Computed values

Task: estimate the harmonic transition-state theory on r²SCAN+rVV10//rev-vdW-DF2 result for the reaction Ru(acac)2(CO)2* → Ru(acac)2(CO)* + CO* on Ru(10-11) (acac: acetylacetonate) (remark: the same calculation in rev-vdW-DF2 missed its lab check on barriers).
Answer: base-10 logarithm of the forward reaction rate constant in s⁻¹ at 200 °C 11.1, base-10 logarithm of the forward reaction rate constant in s⁻¹ at 300 °C 11.5, base-10 logarithm of the forward reaction rate constant in s⁻¹ at 400 °C 11.8, log10 of the reverse rate coefficient in s⁻¹ per surface site at 300 °C, for unit coverages of the reacting species 3.1 and log10 of the reactive sticking coefficient at 300 °C 0.0

Task: estimate the harmonic transition-state theory on r²SCAN+rVV10//rev-vdW-DF2 result for the reaction Rh(EtCp)(cod)* → Rh(cod)* + (EtCp)* on Rh(211) (cod: 1,5-cyclooctadiene) (remark: the same calculation in rev-vdW-DF2 missed its lab check on barriers; an adsorbate's ring lies on the surface, and has nearly left its metal; the barrier may be far too high, as the path may not begin at the reactant's lowest pose; the slab's lower magnetic state isn't used).
Answer: base-10 logarithm of the forward reaction rate constant in s⁻¹ at 200 °C 8.2, base-10 logarithm of the forward reaction rate constant in s⁻¹ at 300 °C 9.1 and base-10 logarithm of the forward reaction rate constant in s⁻¹ at 400 °C 9.7

Task: estimate the harmonic transition-state theory on r²SCAN+rVV10//rev-vdW-DF2 result for the conversion of adsorbed C2H5 and adsorbed oxygen into adsorbed CH3CH and adsorbed OH on Ir(100) (remark: the same calculation in rev-vdW-DF2 missed its lab check on barriers).
Answer: log₁₀(k1/s⁻¹), forward step, per site with θ = 1 for each adsorbed reactant, T = 200 °C 8.0, log₁₀(k1/s⁻¹), forward step, per site with θ = 1 for each adsorbed reactant, T = 300 °C 8.7, log₁₀(k1/s⁻¹), forward step, per site with θ = 1 for each adsorbed reactant, T = 400 °C 9.2 and log10 of the reverse rate coefficient in s⁻¹ per surface site at 300 °C, for unit coverages of the reacting species 3.9

Task: estimate the harmonic transition-state theory on rev-vdW-DF2 result for the reaction Mo(CH2CHCH2)Cp(CO)2* → MoCp(CO)2* + CH2CHCH2* on Mo(110) precovered with 9.1 CO per nm² (1.75 nm² cell) (remark: this method missed its lab check on clean surfaces' barriers; the barrier may be far too high, as the path may not begin at the reactant's lowest pose; may be too fast, as any rise to the separated fragments isn't counted).
Answer: base-10 logarithm of the forward reaction rate constant in s⁻¹ at 200 °C 1.6, base-10 logarithm of the forward reaction rate constant in s⁻¹ at 300 °C 3.7 and base-10 logarithm of the forward reaction rate constant in s⁻¹ at 400 °C 5.2